{"formula": "(101)-oriented SiO2 in the alpha-cristobalite phase with 4.9 surface F atoms per nm²", "case": "etch step (*O)SiF3 + CHF3(g) → *OCHF2 + SiF4(g) (CHF3 breaking the last Si-O back bond; once the site has reacted with 2 HF), 1.63 nm² cell", "xc": "rev-vdW-DF2//r2SCAN+rVV10", "remark": "not checked against measurements", "E_ads of the reactant (negative if bound) [eV]": -0.16, "ΔE_rxn with reactants and products at infinite separation [eV]": -0.07, "reaction energy ΔEr (free reactants to adsorbed products, desorption excluded) [eV]": -0.22, "desorption energy E_des of the volatile product [eV]": 0.15}
{"formula": "amorphous InGaZnO4 with a low mass density of 4.75 g cm⁻³", "case": "In atom (bonded to 5 O; 3.35 Å from the defect) at an O vacancy (charge +2; the missing O was bonded to 1 In, 1 Ga and 1 Zn; nearest metals Ga at 2.1 Å, In at 2.5 Å, Zn at 2.5 Å, In at 3.3 Å and Ga at 3.4 Å)", "xc": "r2SCAN", "remark": "such values missed their lab check, which had only other elements; a learned potential made the glass", "¹¹⁵In C_Q [MHz]": -140, "quadrupole asymmetry parameter η": 0.46}
{"formula": "HfSiO4", "sg": "I41/amd", "case": "Al on Si's site, net spin 1 μB at charge 0 and 0 μB at charge -1", "xc": "r2SCAN", "remark": "the same atoms are lower as another defect; from an extrapolated curve; such barriers missed their lab check, and real ones can be far lower", "classical barrier for hole capture at charge state -1 (configuration-coordinate diagram) [eV]": 0.04, "nonradiative hole capture barrier in the Marcus approximation, charge state -1 before capture [eV]": 0.04}
{"formula": "Al segregant at the coincidence interface between Ir(111) and β-Si3N4(0001)", "case": "substituting on the most open Ir site, one solute atom per 1.60 nm², matched at 25:3 surface cells, rotated by 30°, Si3N4 strained by 3.2% and 3.2%", "xc": "r2SCAN", "remark": "not checked against measurements; an idealized interface, with no sites tried inside the Si3N4", "solute segregation energy, referenced to a substitutional site in bulk Ir (negative values favour segregation) [eV]": -0.53}
{"formula": "monoclinic HfO2", "sg": "P21/c", "case": "C on O's site next to interstitial H, in its lowest form at each charge", "xc": "HSE06", "remark": "not checked against measurements", "relaxation volume ΔV_rel of the -1 charge state, Fermi energy at the valence band edge [Å3]": 6.2, "relaxation volume for q = -1, EF at the CBM [Å3]": 6.2, "rate of change of the formation energy with equibiaxial tensile strain in (001), charge -1, Fermi level at the top of the valence band [meV/%]": -102, "strain coefficient of the formation energy for uniaxial stress along [100], tension positive, charge state q = -1, EF = VBM [meV/%]": -50}
{"formula": "the reaction NH3* + F* → NH2* + HF* on Ni/Si-terminated NiSi(111)", "xc": "r2SCAN+rVV10//rev-vdW-DF2", "remark": "not checked against measurements", "reaction energy relative to isolated adsorbed species, without coadsorbate interactions [eV]": 1.88}
{"formula": "polar orthorhombic (Pca21) ZrO2 with Ti on 6.25% of the cation sites", "case": "(001) film at +1% biaxial strain, one quasi-random Zr30Ti2O64 cell, lowest unconstrained path found for polarization reversal in 32 formula units", "xc": "r2SCAN+rVV10", "remark": "not checked against measurements; the path passes a structure below both polar states", "energy barrier to polarisation reversal, ΔEb [meV per formula unit]": 17.8}
{"formula": "SrZn2Ge2", "sg": "I4/mmm", "case": "r2SCAN structure", "xc": "PBEsol", "(ρ₀λ)_a, constant mean free path [×10⁻¹⁶ Ω m²]": 22.5, "c-axis ρ₀λ figure of merit in the constant-mean-free-path approximation [×10⁻¹⁶ Ω m²]": 30.0, "product of bulk resistivity and electron mean free path ρ0λ (constant λ, conductivity averaged over directions) [×10⁻¹⁶ Ω m²]": 24.6}
{"formula": "amorphous Si3N4 with 4.3 NH2 and 4.3 NH per nm²", "case": "reaction [C2H2N3]* + HfCp(NMe2)3 → NMe2* + [C2H2N3]Hf(C5H5)(NMe2)2 (HfCp(NMe2)3 = (cyclopentadienyl)tris(dimethylamido)hafnium) at a full inhibitor layer of 1,2,4-triazole (bound by triazole + NH2* → C2H2N3* + NH3; 3.4 per nm²), 1.16 nm² cell, gas at 10 Pa", "xc": "transition-state theory on optB88-vdW//r2SCAN+rVV10", "remark": "not checked against measurements; from a constrained structure, not a true saddle; its edge-sharing tetrahedra may be unusually reactive; one patch of a glass that a learned potential made; the slab has a lower form; with estimated vibrations", "decadic logarithm of the rate coefficient in s⁻¹ for reaction out of the adsorbed state at 250 °C": 1.3}
{"formula": "ordered Hf0.5Zr0.5O2", "sg": "Cmmm", "case": "Ga substituting for Hf", "xc": "r2SCAN", "no. of unpaired electrons for defect charge +2": 1, "no. of unpaired electrons for defect charge +1": 0.0, "no. of unpaired electrons for defect charge 0": 1, "no. of unpaired electrons for defect charge -1": 0.0, "no. of unpaired electrons for defect charge -2": 1, "no. of unpaired electrons for defect charge -3": 0.0}
{"formula": "GeH(SiH3)F-SiH3 + CH3C(O)OOH reaction in water (Ge-Si bond oxidation, cluster model of SiGe)", "case": "3 further explicit waters, etchant at 1 mol/L, multistep oxidation", "xc": "ωB97M-V/SMD//B3LYP-D4", "remark": "this method missed its lab check; ωB97M-V's barriers for Ge and SiGe are far above those from measured etch rates", "electronic part (gas phase) of the Gibbs activation barrier at 25 °C [kJ mol⁻¹]": 21.7, "continuum solvation contribution to the Gibbs energy of activation at 25 °C [kJ mol⁻¹]": 9.1, "ZPE correction to the activation free energy at 25 °C [kJ mol⁻¹]": 2.2, "thermal enthalpy contribution to ΔG‡ at 25 °C [kJ mol⁻¹]": -1.7, "−TΔS‡ at 25 °C [kJ mol⁻¹]": 57.4}
{"formula": "polar dissociation of an isolated CFClBrI molecule to CFClBr⁺ and I⁻ by electron impact", "xc": "r2SCAN-D4//ωB97X-D3(BJ)", "remark": "not checked against measurements", "minimum energy thermochemically required for the reaction at 0 K [eV]": 6.81}
{"formula": "polar orthorhombic (Pca21) ZrO2 with Sc on 6.25% of the cation sites and compensating vacancies on 1.56% of the O sites", "case": "(111) film at +1% biaxial strain, one quasi-random Zr30Sc2O63 cell, single domain, axis 1 the long one and 3 along the polarization as counted from fluorite", "xc": "r2SCAN+rVV10", "remark": "not checked against measurements", "e33 [C/m²]": -1.26, "e31 [C/m²]": -1.69, "e32 [C/m²]": -1.78, "e15 [C/m²]": -0.25, "e24 [C/m²]": 0.74}
{"formula": "gallium nitride", "sg": "P6_3mc", "case": "Ga-site Sn at the (11-20) prism-plane stacking fault, with a shift of 1/2[1-101], charge +1", "xc": "r2SCAN", "net atomic charge of Sn from Bader analysis, site nearest the fault plane [e]": 2.02, "nearest-neighbour distance of Sn at the site closest to the fault plane [Å]": 2.02, "net atomic charge of Sn from Bader analysis, far from the fault [e]": 2.05, "distance between Sn and its closest neighboring atom, far from the fault [Å]": 2.042}
{"formula": "amorphous indium gallium zinc oxide with an atomic ratio of In:Ga:Zn = 5:1:6", "case": "In atom (with a share of the trapped electrons; neighbours O at 2.07, 2.20 and 2.41 Å; H at 2.19 Å; nearest metal Zn at 2.61 Å; 2.18 Å from the defect) at an O vacancy holding one H (charge -1; as H on metal; the missing O was bonded to 1 In, 1 Ga and 1 Zn; nearest metals Ga at 1.6 Å, In at 2.2 Å, Zn at 2.9 Å, In at 3.3 Å and In at 3.5 Å)", "xc": "r2SCAN ΔSCF", "remark": "not checked against measurements; a learned potential made the glass; it may ionize in a larger cell; metals trap two of the electrons, and in HSE06 such forms are almost never as stable as charge +1; without the cell's charged background, about 0.2 eV higher per unit of positive charge", "indium 3d core-level binding energy minus its mean value in the film without defects [eV]": -0.46}
{"formula": "a Si dangling bond (backed by three Si) near the interface of Al-doped HfO2/SiO2 on Si(001)", "case": "0.7 Å into the Si from interface 1, the upper (001) face of Si against SiO2", "xc": "TASK", "remark": "one site in one model; one charge is only metastable; the same calculation in HSE06 failed its lab check", "Et − Ev (+1/0), Si [eV]": -0.29}